Computed values

formula & space group & functional & result \\
\hline
NiCr2Te4 & Fd-3m & DFT-r2SCAN & average atomic basin volume of nickel from Bader analysis 16.1 Å³; average atomic basin volume of chromium from Bader analysis 12.2 Å³; average atomic basin volume of tellurium from Bader analysis 32.5 Å³ \\
ScPt$_{2}$Si$_{3}$ & C2/m & DFT-r2SCAN & average atomic basin volume of scandium from Bader analysis 10.5 Å³; average atomic basin volume of platinum from Bader analysis 23.3 Å³; average atomic basin volume of silicon from Bader analysis 12.8 Å³ \\